## Ru2AuAl3 in P4/mmm
PET-OMat-S (machine-learned potential) results
elastic stiffness constant C44: 76.14 GPa
Voigt-Reuss-Hill Poisson ratio ν_VRH: 0.278
polycrystalline longitudinal sound velocity: 5.518 km s⁻¹
transverse wave speed c_T in a polycrystalline solid: 3.058 km s⁻¹
Debye temperature derived from elastic moduli: 417.3 K